DFT results

r2SCAN+rVV10 run on H-terminated Si(100)-(2×1) (one H per dimer atom), etch step (*Si)2(*SiH)SiF + HF(g) → (*Si)(*SiH)SiF2 + *SiH (HF breaking the Si-Si back bond; biaxially strained by +2%), 1.23 nm² cell finished: Si-F distance at the transition state (a bond that the reaction forms) = 1.97 Å, Si-H distance at the transition state (a bond that the reaction forms) = 1.90 Å, fluorine–hydrogen separation in the transition state for the bond that breaks = 1.07 Å, TS bond distance of the Si–Si bond cleaved in the reaction = 2.81 Å, lower bound on the magnitude of the TS imaginary frequency = 523 cm-1
RPBE ΔSCF on r2SCAN+rVV10 geometries run on bare RuAl(110) surface, O atom (in CO; bonded to C) of reacted Co(CO)3(NO) (split into C2CoNO3 (on Al and Ru) and CO (on Ru)), coverage 1.00 per nm² (remark: not checked against measurements; other products may be lower) finished: O 1s core-electron binding energy shift (ΔCEBE) relative to O bound to C in an isolated Co(CO)3(NO) molecule once the adsorbate-free substrate's work function is added = -3.58 eV
RPBE ΔSCF on r2SCAN+rVV10 geometries run on clean Co(0001), Pt atom (in C7H10Pt; bonded to 3 C, and to 3 Co of the surface) of reacted Pt(MeCp)Me3 (split into C7H10Pt (on Co) and 2 × CH3 (on Co)), coverage 1.19 per nm² (remark: its lab check passed, but had no case like this; its calibration, in a metal, may not carry over; other products may be lower; less sure for a transition metal in a compound) finished: E_B(Pt 4f7/2) (E_F = 0, calibrated to one experimental line) = 71.33 eV
r2SCAN+rVV10 run on bare (10-10) surface of AlN, etch step *AlBr + HBr(g) → *AlBr-Br + H (on 1 N) (HBr splitting its H-Br bond; once the site has reacted with 1 HBr), 0.93 nm² cell (remark: not checked against measurements; other bonds change too; the product isn't quite the equation's) finished: reaction energy ΔE_r (product relative to isolated reactants) = -3.08 eV
r2SCAN+rVV10 run on bare Mo(110), reaction MoOF4 → MoOF3* + F* at a full inhibitor layer of bis(dimethylamino)dimethylsilane (bound by SiMe2(NMe2)2 → SiC6H17N2* + ½ H2; 2.0 per nm²), 1.54 nm² cell (remark: the inhibitors move aside, over an unknown barrier) finished: QTAIM charge of the reacting F atom at the transition state = -0.75 e
r2SCAN+rVV10 run on 75% Zr-substituted polar orthorhombic HfO2 (Pca21) with layer-by-layer dopant filling of adjacent cation planes normal to a, stress-free, Zr24Hf8O64 cell finished: density = 7.149 g cm⁻³, effective IR-active phonon frequency = 309 cm-1
PBE0-D3(BJ) on r2SCAN+rVV10 geometries run on SiO2 in non-crystalline form, reaction Si-O + HF → Si-F + H-O of one molecule with one Si-O bond, at one 1.63 Å bond picked as typical, with the attacked Si bonded to 4 O, and the leaving O to 2 Si at an angle of 126° to the bond (remark: barely checked against measurements; a learned potential made the glass; probably about 0.2 eV too low, to judge by coupled cluster on molecules; the highest of 2 saddles) finished: reaction barrier measured from the free molecule and the empty glass = 1.10 eV, activation barrier ΔE‡ referenced to the molecule's most stable precursor state at the bond = 1.44 eV
optB88-vdW//rev-vdW-DF2 run on Ta2P in Pnnm (remark: not checked against measurements) finished: Δ_fH at T = 298 K, harmonic, referenced to Ta(s) + black P = -0.698 eV atom⁻¹
HSE06 run on BN in F-43m, interstitial W, in the lowest form on its migration path (remark: a rival form or path lies close; not checked against measurements) finished: relaxation volume for q = +2, E_F at the VBM = 25.2 Å³, charge-state +2 relaxation volume, Fermi level pinned to the conduction band edge = 26.2 Å³
HSE06 on r2SCAN geometries run on amorphous gallium zinc oxide with an atomic Ga:Zn ratio of 1:2, O atom (bonded to 1 Ga and 3 Zn; 3.30 Å from the defect) at interstitial H (charge -1; as a hydroxyl; nearest metals Ga at 2.3 Å, Ga at 2.5 Å, Ga at 2.6 Å, Zn at 3.1 Å and Zn at 3.1 Å) (remark: such values missed their lab check; a learned potential made the glass; metals trap two of the electrons, and in HSE06 such forms are almost never as stable as charge +1) finished: oxygen-17 quadrupolar coupling C_Q = 3.19 MHz
r2SCAN run on La-doped layered hexagonal Al0.75Sc0.25N (16.7% of cation sites, layers held flat), clamped to the wurtzite phase's (0001) plane at +1% biaxial strain, one quasi-random Al28Sc12La8N48 cell (remark: not checked against measurements) finished: film energy relative to the wurtzite-type film = 266.5 meV per formula unit
PBEsol run on Pca2₁ ZrO2 with 6.25% Lu on cation sites, compensated by vacancies on 1.56% of O sites, stress-free, one quasi-random Zr30Lu2O63 cell (remark: not checked against measurements) finished: B_VRH = 205 GPa, shear modulus (Voigt–Reuss–Hill average) = 96 GPa
optB88-vdW//r2SCAN+rVV10 run on amorphous Si3N4 with surface densities of 4.3 NH2 and 4.3 NH per nm², reaction N-H* + Hf(NEtMe)4 → N-Hf(NEtMe)3* + HNEtMe (Hf(NEtMe)4 = tetrakis(ethylmethylamido)hafnium) at a full inhibitor layer of butanal (bound by butanal → C4H8O*; 0.9 per nm²), 1.16 nm² cell (remark: not checked against measurements; crowded by its periodic images; its edge-sharing tetrahedra may be unusually reactive; one patch of a glass that a learned potential made; the slab has a lower form) finished: reaction barrier from the adsorbed state = 0.70 eV
harmonic transition-state theory on rev-vdW-DF2 run on decomposition of surface-bound CHNHC to surface-bound CHNC and hydrogen adatom on Ir(111) (remark: this method missed its lab check on barriers) finished: base-10 logarithm of the forward reaction rate constant in s⁻¹ at 200 °C = 0.0, base-10 logarithm of the forward reaction rate constant in s⁻¹ at 300 °C = 2.3, base-10 logarithm of the forward reaction rate constant in s⁻¹ at 400 °C = 3.9, log10 of the reverse reaction rate per site in s⁻¹ at unit coverages and 300 °C = 2.9
HSE06 on r2SCAN geometries run on heavily iodine-doped ZnO (P63mc, 2.78% of the oxygen replaced, 1.2×10²¹ dopant atoms/cm³), periodic array of neutral dopants, at the undoped r2SCAN lattice, no spin-orbit coupling (remark: not checked against measurements) finished: ε_F − ε_c for the undoped host with a jellium background at matched electron concentration = 1.214 eV
HSE06 run on sinoite (Si2N2O), Zn_Si, in its lowest form at each charge (remark: not checked against measurements) finished: relaxation volume for q = -2, E_F at the VBM = 14.4 Å³, charge-state -2 relaxation volume, Fermi level pinned to the conduction band edge = -4.1 Å³, linear strain dependence of the formation energy under in-plane biaxial tension on (001), defect charge -2, Fermi level pinned at the valence band edge = -226 meV/%, dE_f/dε (uniaxial stress ∥ [100], tensile ε > 0, q = -2, E_F = E_VBM) = -123 meV/%